copper (Cu) (Fm-3m), cleavage fracture on a (111) plane decorated with Nb_Cu substitutional defects, 4.52 Nb per nm² or 1 per 4 primitive cells of the plane, neutral cell, cut between atomic planes 2.06 Å apart, with Nb on the relaxed surface after cleaving by DFT (r2SCAN) -> E_vac − E_F (of the face with Nb) 3.96 eV